First-principles data

HSE06 run on ordered Hf0.5Zr0.5O2 in No. 7, defect pair of a substitutional fluorine impurity at the oxygen site and a substitutional tungsten impurity at the hafnium site, polar orthorhombic phase, Hf and Zr in alternate (001) planes, charge 0, spin 3/2, on the O site with 2 Hf and 1 Zr at a mean 2.11 Å, about C1 symmetry, nucleus: W with 5 O at 2.04 to 2.16 Å and 1 F at 2.20 Å, part of the defect and with the most spin (remark: transition-metal guests' couplings missed their lab check; the orbital term is left out, and may be large; the isotropic part lacks core polarization; in a test radical the isotropic part was over 25% off the all-electron value) finished: anisotropic ¹⁸³W hyperfine coupling constant b (A∥ = a + 2b) = 3.05 MHz